Compound	System	Method	Remark	Result
clean tungsten (110) surface	reaction Mo(NMe2)4 → Mo(NMe2)3* + NMe2* (Mo(NMe2)4 = tetrakis(dimethylamido)molybdenum), 1.13 nm² cell, gas at 10 Pa	transition-state theory on optB88-vdW//r²SCAN+rVV10	r2SCAN+rVV10 missed its lab check on sticking probabilities; a higher saddle may lie on the way; a lower, reacted state exists; other bonds change too; the adsorbed molecule has a nearly broken bond	log10 of the site-normalised net rate (s⁻¹) at 150 °C, parallel reactions not considered 4.2; log10 of the site-normalised net rate (s⁻¹) at 250 °C, parallel reactions not considered 4.1; log10 of the site-normalised net rate (s⁻¹) at 350 °C, parallel reactions not considered 4.1; log10 of the site-normalised net rate (s⁻¹) at 450 °C, parallel reactions not considered 4.1
bare Cu(111)	reaction Ru(tmm)(CO)3 → Ru(tmm)(CO)2* + CO* (Ru(tmm)(CO)3 = tricarbonyl(trimethylenemethane)ruthenium) at a full inhibitor layer of iodoethane (bound by EtI → C2H5* + I*; 2.7 per nm²), less one molecule per cell,, 1.48 nm² cell, gas at 10 Pa	transition-state theory on rev-vdW-DF2//r²SCAN+rVV10	not checked against measurements; the inhibitors move aside, over an unknown barrier; the product can fall back, so it assumes a further step that takes 1 s; with estimated vibrations	log10 of the site-normalised net rate (s⁻¹) at 150 °C, parallel reactions not considered -6.3; log10 of the site-normalised net rate (s⁻¹) at 250 °C, parallel reactions not considered -7.6; log10 of the site-normalised net rate (s⁻¹) at 350 °C, parallel reactions not considered -8.5
hydroxylated ZrO2(-111) in the monoclinic phase, with 4.5 bridging OH/nm²	reaction O-H* + Ru(EtCp)2 → O-Ru(EtCp)* + EtCpH (Ru(EtCp)2 = bis(ethylcyclopentadienyl)ruthenium) at a full inhibitor layer of butanal (bound by butanal + H* → C4H9O*; 3.0 per nm²), 1.33 nm² cell, gas at 10 Pa	transition-state theory on r²SCAN+rVV10	not checked against measurements; from a constrained structure, not a true saddle; the final products' energy is unknown; with estimated vibrations	log10 of the site-normalised net rate (s⁻¹) at 150 °C, parallel reactions not considered -40.3; log10 of the site-normalised net rate (s⁻¹) at 250 °C, parallel reactions not considered -32.9; log10 of the site-normalised net rate (s⁻¹) at 350 °C, parallel reactions not considered -27.9
a-HfO2 with a surface OH coverage of 6.7 per nm²	reaction O-H* + Hf(MeCp)2Me(OMe) → O-Hf(MeCp)2Me* + MeOH (Hf(MeCp)2Me(OMe) = methoxo(methyl)bis(methylcyclopentadienyl)hafnium) at a full inhibitor layer of (dimethylamino)trimethylsilane (bound by SiMe3(NMe2) + H* → SiC3H9* + C2H7N; 2.5 per nm²), less one molecule per cell,, 1.19 nm² cell, gas at 10 Pa	transition-state theory on optB88-vdW//r²SCAN+rVV10	not checked against measurements; one patch of a glass that a learned potential made; with estimated vibrations	log10 of the site-normalised net rate (s⁻¹) at 150 °C, parallel reactions not considered -9.6; log10 of the site-normalised net rate (s⁻¹) at 250 °C, parallel reactions not considered -8.0; log10 of the site-normalised net rate (s⁻¹) at 350 °C, parallel reactions not considered -7.6
Cu2O(100) slab with 5.6 bridge-bonded OH per nm² (native Cu oxide model)	reaction Ru(EtCp)2 → C14H17Ru* + H* (by C-H scission, and then H2O leaves to the gas, taking the surface's OH with it; Ru(EtCp)2 = bis(ethylcyclopentadienyl)ruthenium), 1.43 nm² cell, gas at 10 Pa	transition-state theory on rev-vdW-DF2//r²SCAN+rVV10	this method missed its lab check on sticking probabilities; an upper limit	log10 of the site-normalised net rate (s⁻¹) at 150 °C, parallel reactions not considered -8.0; log10 of the site-normalised net rate (s⁻¹) at 250 °C, parallel reactions not considered -6.5; log10 of the site-normalised net rate (s⁻¹) at 350 °C, parallel reactions not considered -5.5; log10 of the site-normalised net rate (s⁻¹) at 450 °C, parallel reactions not considered -4.8
H-capped silicon (100)-(2×1) surface, one H on each atom of the dimers	reaction Si-H* + Ru(cymene)(chd) → Si-Ru(chd)(cymene·H)* (Ru(cymene)(chd) = (1,3-cyclohexadiene)(p-cymene)ruthenium), 1.18 nm² cell, gas at 10 Pa	transition-state theory on optB88-vdW//r²SCAN+rVV10	r2SCAN+rVV10 missed its lab check on sticking probabilities; a higher saddle may lie on the way; a lower path may exist; crowded by its periodic images; the product can fall back, so it assumes a further step that takes 1 s; the product is barely a minimum; with estimated vibrations	log10 of the site-normalised net rate (s⁻¹) at 150 °C, parallel reactions not considered -15.7; log10 of the site-normalised net rate (s⁻¹) at 250 °C, parallel reactions not considered -15.4; log10 of the site-normalised net rate (s⁻¹) at 350 °C, parallel reactions not considered -15.3; log10 of the site-normalised net rate (s⁻¹) at 450 °C, parallel reactions not considered -15.1
OH-covered wurtzite CoO(0001) (5.7 bridging OH/nm²) as a model for the native oxide on Co	reaction HfCl4 → HfCl3* + Cl* at a full inhibitor layer of butanethiol (bound by BuSH + OH* → C4H9S* + H2O; 5.7 per nm²), 1.40 nm² cell, gas at 10 Pa	transition-state theory on HSE06-D3(BJ)//r²SCAN+rVV10	not checked against measurements; a structure isn't fully relaxed; from a constrained structure, not a true saddle; the final products' energy is unknown; with estimated vibrations	log10 of the site-normalised net rate (s⁻¹) at 150 °C, parallel reactions not considered -33.7; log10 of the site-normalised net rate (s⁻¹) at 250 °C, parallel reactions not considered -27.5; log10 of the site-normalised net rate (s⁻¹) at 350 °C, parallel reactions not considered -23.2
Si0.5Ge0.5(100), with OH on each dimer's Si and H on its Ge, on alternate sides of the row	reaction O-H* + SiMe3(NMe2) → O-SiMe3* + HNMe2 (SiMe3(NMe2) = (dimethylamino)trimethylsilane), 1.22 nm² cell, gas at 10 Pa	transition-state theory on r²SCAN+rVV10	this method missed its lab check on sticking probabilities; one random arrangement of the alloy	log10 of the site-normalised net rate (s⁻¹) at 150 °C, parallel reactions not considered 0.6; log10 of the site-normalised net rate (s⁻¹) at 250 °C, parallel reactions not considered 0.1; log10 of the site-normalised net rate (s⁻¹) at 350 °C, parallel reactions not considered -0.3; log10 of the site-normalised net rate (s⁻¹) at 450 °C, parallel reactions not considered -0.6
clean ruthenium (0001) surface	reaction [CH3O3S]* + Ru(tmm)(CO)3 → [CH3O3S]Ru(tmm)(CO)2* + CO (Ru(tmm)(CO)3 = tricarbonyl(trimethylenemethane)ruthenium) at a full inhibitor layer of methanesulfonic acid (bound by MeSO3H → CH3SO3* + ½ H2; 5.7 per nm²), less one molecule per cell,, 1.57 nm² cell, gas at 10 Pa	transition-state theory on optB88-vdW//r²SCAN+rVV10	not checked against measurements; with estimated vibrations	log10 of the site-normalised net rate (s⁻¹) at 150 °C, parallel reactions not considered -8.1; log10 of the site-normalised net rate (s⁻¹) at 250 °C, parallel reactions not considered -6.8; log10 of the site-normalised net rate (s⁻¹) at 350 °C, parallel reactions not considered -5.9
O-terminated TiN(111) with 1 ML O on the sites of the next N layer and H on 1/3 of the O atoms	reaction O-[C5H13O2Si]* + Hf(NMe2)4 → O-Hf(NMe2)3* + [C5H13O2Si]NMe2 (Hf(NMe2)4 = tetrakis(dimethylamido)hafnium) at a full inhibitor layer of trimethoxy(propyl)silane (bound by Si(nPr)(OMe)3 + H* → SiC5H13O2* + CH4O; 1.8 per nm²), 1.62 nm² cell, gas at 10 Pa	transition-state theory on optB88-vdW//r²SCAN+rVV10	not checked against measurements; from a constrained structure, not a true saddle; other bonds change too; the final products' energy is unknown; with estimated vibrations	log10 of the site-normalised net rate (s⁻¹) at 150 °C, parallel reactions not considered -46.9; log10 of the site-normalised net rate (s⁻¹) at 250 °C, parallel reactions not considered -38.9; log10 of the site-normalised net rate (s⁻¹) at 350 °C, parallel reactions not considered -33.5
amorphous SiO2 with 4.1 OH per nm²	reaction [C4H9O3P]H* + Hf(MeCp)2Me(OMe) → [C4H9O3P]Hf(MeCp)2(OMe)* + CH4 (Hf(MeCp)2Me(OMe) = methoxo(methyl)bis(methylcyclopentadienyl)hafnium) at a full inhibitor layer of butylphosphonic acid (bound by BuPO3H2 + OH* → PC4H10O3* + H2O; 3.4 per nm²), 1.45 nm² cell, gas at 10 Pa	transition-state theory on ωB97M-V//r²SCAN+rVV10	not checked against measurements; a spectator ligand has slipped on or left its metal; from a constrained structure, not a true saddle; one patch of a glass that a learned potential made; the separated products may be too high; the slab has a lower form; the top may be a constrained point on the way into the layer; with estimated vibrations	log10 of the site-normalised net rate (s⁻¹) at 150 °C, parallel reactions not considered -7.5; log10 of the site-normalised net rate (s⁻¹) at 250 °C, parallel reactions not considered -6.8; log10 of the site-normalised net rate (s⁻¹) at 350 °C, parallel reactions not considered -6.3
amorphous Si3N4 with 4.3 NH2 and 4.3 NH per nm²	reaction N-H* + SiH3(NiPr2) → N-SiH2(NiPr2)* + H2 (SiH3(NiPr2) = (diisopropylamino)silane), 1.16 nm² cell, gas at 10 Pa	transition-state theory on ωB97M-V//r²SCAN+rVV10	r2SCAN+rVV10 missed its lab check on sticking probabilities; a lower path may exist; its edge-sharing tetrahedra may be unusually reactive; one patch of a glass that a learned potential made; the slab has a lower form; with estimated vibrations	log10 of the site-normalised net rate (s⁻¹) at 150 °C, parallel reactions not considered -11.9; log10 of the site-normalised net rate (s⁻¹) at 250 °C, parallel reactions not considered -10.2; log10 of the site-normalised net rate (s⁻¹) at 350 °C, parallel reactions not considered -9.1; log10 of the site-normalised net rate (s⁻¹) at 450 °C, parallel reactions not considered -8.2
bare Mo(110)	reaction Mo(PhEt)2 → Mo(PhEt)* + PhEt* (Mo(PhEt)2 = bis(ethylbenzene)molybdenum) at a full inhibitor layer of ethanol (bound by EtOH → C2H5O* + ½ H2; 5.9 per nm²), 1.54 nm² cell, gas at 10 Pa	transition-state theory on rev-vdW-DF2//r²SCAN+rVV10	not checked against measurements; a by-product's leaving isn't counted; from a constrained structure, not a true saddle; the inhibitors move aside, over an unknown barrier; the top may be a constrained point on the way into the layer; with estimated vibrations	log10 of the site-normalised net rate (s⁻¹) at 150 °C, parallel reactions not considered -44.4; log10 of the site-normalised net rate (s⁻¹) at 250 °C, parallel reactions not considered -36.1; log10 of the site-normalised net rate (s⁻¹) at 350 °C, parallel reactions not considered -30.4
OH-terminated a-WO3 (4.1 OH/nm²) as a model for tungsten native oxide	reaction [C2H3O2]* + Ru(EtCp)2 → EtCp* + [C2H3O2]Ru(EtCp) (Ru(EtCp)2 = bis(ethylcyclopentadienyl)ruthenium) at a full inhibitor layer of acetic acid (bound by AcOH + OH* → C2H3O2* + H2O; 3.4 per nm²), 1.46 nm² cell, gas at 10 Pa	transition-state theory on r²SCAN+rVV10	not checked against measurements; from a constrained structure, not a true saddle; one patch of a glass that a learned potential made; with estimated vibrations	log10 of the site-normalised net rate (s⁻¹) at 150 °C, parallel reactions not considered -34.7; log10 of the site-normalised net rate (s⁻¹) at 250 °C, parallel reactions not considered -27.4; log10 of the site-normalised net rate (s⁻¹) at 350 °C, parallel reactions not considered -22.5
a-Al2O3 with a surface OH coverage of 7.2 per nm²	reaction [C6H6N]* + Ru(EtCp)2 → EtCp* + [C6H6N]Ru(EtCp) (Ru(EtCp)2 = bis(ethylcyclopentadienyl)ruthenium) at a full inhibitor layer of aniline (bound by aniline + OH* → C6H6N* + H2O; 4.5 per nm²), 1.11 nm² cell, gas at 10 Pa	transition-state theory on rev-vdW-DF2//r²SCAN+rVV10	not checked against measurements; a surface atom is drawn up, over an unknown barrier; an inhibitor lifts off the surface, over an unknown barrier; from a constrained structure, not a true saddle; one patch of a glass that a learned potential made; the final products' energy is unknown; the slab has a lower form; with estimated vibrations	log10 of the site-normalised net rate (s⁻¹) at 150 °C, parallel reactions not considered -64.1; log10 of the site-normalised net rate (s⁻¹) at 250 °C, parallel reactions not considered -52.3; log10 of the site-normalised net rate (s⁻¹) at 350 °C, parallel reactions not considered -44.3
a-Ta2O5 with a surface OH coverage of 4.7 per nm²	reaction MoCl5 → MoCl4* + Cl* at a full inhibitor layer of acetic acid (bound by AcOH + OH* → C2H3O2* + H2O; 3.9 per nm²), 1.27 nm² cell, gas at 10 Pa	transition-state theory on rev-vdW-DF2//r²SCAN+rVV10	not checked against measurements; a lower path may exist; from a constrained structure, not a true saddle; one patch of a glass that a learned potential made; the product can fall back, so it assumes a further step that takes 1 s; the reference layer relaxed to a lower form; the slab has a lower form; the top may be a constrained point on the way into the layer; with estimated vibrations	log10 of the site-normalised net rate (s⁻¹) at 250 °C, parallel reactions not considered -8.9; log10 of the site-normalised net rate (s⁻¹) at 400 °C, parallel reactions not considered -9.8; log10 of the site-normalised net rate (s⁻¹) at 550 °C, parallel reactions not considered -10.4